{"formula": "same-side S divacancy in free-standing single-layer 1T-SnS₂", "xc": "DFT-HSE06", "remark": "the same atoms are lower as another defect; such values missed their lab check", "transition level above valence band (+1/0) [eV]": 1.54, "transition level below conduction band (+1/0) [eV]": 0.99, "transition level relative to the vacuum level (+1/0) [eV]": -5.91, "transition level above valence band (0/-1) [eV]": 2.55, "transition level below conduction band (0/-1) [eV]": -0.02, "transition level relative to the vacuum level (0/-1) [eV]": -4.89}
{"formula": "amorphous SiO₂ surface bearing 4.1 OH groups per nm²", "case": "reaction [C2H3O2]* + MoO2Br2 → Br* + [C2H3O2]MoO2Br at a full inhibitor layer of acetic acid (bound by AcOH + OH* → C2H3O2* + H2O; 3.4 per nm²), slab cell with a surface area of 1.45 nm²", "xc": "r2SCAN+rVV10", "remark": "not checked against measurements; a higher saddle may lie on the way; an unconfirmed saddle; one patch of a glass that a learned potential made; the slab has a lower form", "transition-state energy (relative to the separated reactants) [eV]": 0.86, "activation barrier (from the adsorbed state) [eV]": 1.75}
{"formula": "gaseous Sb(NMe2)", "case": "name: (dimethylamido)antimony", "xc": "PBE0-D3(BJ)//ωB97X-D3(BJ)", "remark": "not checked against measurements; a ground state's spin is unsure", "vertical ionization energy [eV]": 6.91, "adiabatic ionization energy [eV]": 6.85, "vertical electron affinity [eV]": 0.90, "adiabatic electron affinity [eV]": 1.01}
{"formula": "Mo5 cluster adsorbed on monolayer MoTe₂", "case": "most stable structure that is 3D or stands on the surface", "xc": "r2SCAN+rVV10", "shortest Mo-Mo distance within the cluster [Å]": 2.28, "shortest distance to a surface Te atom [Å]": 2.69, "net Bader charge on the cluster [e]": 0.82, "net Hirshfeld spin moment on the cluster [μB]": 1.9, "adhesion energy against the free cluster frozen in this shape (positive if bound) [eV]": 4.51}
{"formula": "non-polar orthorhombic (Pbcn) HfO2 with Zr on 25% of the cation sites, with the dopants filling adjacent cation planes in turn, normal to the polar phase's b axis", "case": "stress-free, Hf24Zr8O64 cell", "xc": "r2SCAN+rVV10", "effective coordination number of Zr": 5.8, "mean bond length of Zr [Å]": 2.098, "effective coordination number of Hf": 5.8, "mean bond length of Hf [Å]": 2.081, "effective coordination number of O": 2.9, "mean bond length of O [Å]": 2.085}
{"formula": "MoO₂* on O-precovered Mo(110), 10.7 O nm⁻²", "case": "lateral cell area: 1.12 nm²", "xc": "optB88-vdW//rev-vdW-DF2", "remark": "the same calculation in rev-vdW-DF2 missed its lab check on clean surfaces; the layer rearranges into a higher form than its reference, and a lower one may exist; the layer has a lower arrangement that the search missed", "adsorption energy (negative if bound) [eV]": -4.10}
{"formula": "the gas-phase dissociation Mo(NtBu)2(NH2) → Mo(NtBu)(NH2) + NtBu", "xc": "PBE0-D3(BJ)//ωB97X-D3(BJ)", "remark": "not checked against measurements", "bond dissociation energy at 0 K [eV]": 4.58}
{"formula": "dissociative electron ionisation of an isolated MoHF₅ molecule into MoF₅⁺, atomic hydrogen and 2 outgoing electrons", "xc": "r2SCAN-D4//ωB97X-D3(BJ)", "remark": "not checked against measurements", "thermochemical threshold energy at 0 K [eV]": 11.07}
{"formula": "amorphous indium gallium oxide with an atomic In:Ga ratio of 1:1", "case": "In atom (bonded to 5 O; 3.58 Å from the defect) at an O vacancy (charge 0; the missing O was bonded to 3 Ga; nearest metals Ga at 1.5 Å, Ga at 1.7 Å, Ga at 2.5 Å, In at 3.0 Å and Ga at 3.3 Å)", "xc": "DFT-r2SCAN", "remark": "not checked against measurements; a learned potential made the glass; with the core hole its sign may differ", "initial-state In 1s binding-energy shift (relative to its element's mean in the defect-free film) [eV]": 0.01, "initial-state In 1s binding-energy shift (relative to the same atom without the defect) [eV]": -0.07}
{"formula": "Tc–Ag pair (neutral atoms, isolated)", "case": "for the lowest state found, signed by the polarity of the silver end", "xc": "scalar-relativistic r2SCAN", "dipole moment (1.4 Å apart) [D]": -3.33, "dipole moment (1.5 Å apart) [D]": -0.91, "dipole moment (1.6 Å apart) [D]": -0.95, "dipole moment (1.8 Å apart) [D]": -0.96, "dipole moment (2 Å apart) [D]": -1.27, "dipole moment (2.2 Å apart) [D]": -1.11}
{"formula": "a 2-atom Ta cluster on bare monoclinic HfO2(-111)", "case": "unreacted with the surface", "xc": "r2SCAN+rVV10", "remark": "this method missed its lab check; rests on an intact structure that is metastable against reacting with the surface; the heaped form may be barely stable, or a saddle", "energy of the heaped or upright form less the flat-lying form [eV]": 2.79}
{"formula": "rutile-type TiO₂ with 1 Pb on the Ti sublattice and 2 F on the O sublattice per 8-formula-unit cell", "case": "most stable configuration found, fully relaxed cell, orthorhombic Imm2", "xc": "DFT-PBEsol", "remark": "not checked against measurements", "lowest zone-center optical phonon (24-atom cell, no LO-TO splitting) [cm-1]": 56, "highest zone-center optical phonon (24-atom cell, no LO-TO splitting) [cm-1]": 831}